crystal & case & theory & remark & result \\
\hline
Si(111), with one H on each top Si atom & etch step (*Si)GeI3 + HCl(g) → *SiH + GeI3Cl(g) (HCl breaking the last Ge-Si back bond), 1.15 nm² cell & RPBE//r2SCAN+rVV10 & r2SCAN+rVV10 missed its lab check on barriers; a lower path may exist & E(TS) − E(adsorbed state) 2.35 eV; E$_{TS}$ relative to the separated reactants 2.40 eV; E$_a$,rev (from the adsorbed products) 2.90 eV; E$_a$,overall (largest rise from any state to a later one, incl. desorption) 2.40 eV \\
α-cristobalite SiO2(101) with 4.9 single silanols per nm² & reaction O-Si(nPr)Cl2* + H2O → O-SiCl2(OH)* + C3H8 (co-reactant's ligand exchange; following O-H* + Si(nPr)Cl3 → O-Si(nPr)Cl2* + HCl; the grafted Si is bonded to one O of the surface), 1.63 nm² cell & rev-vdW-DF2//r2SCAN+rVV10 & r2SCAN+rVV10 missed its lab check on barriers; a higher saddle may lie on the way & barrier height referenced to the adsorbed state 2.22 eV; TS energy vs. separated reactants 1.52 eV; activation energy of the reverse reaction starting from the adsorbed products 2.62 eV \\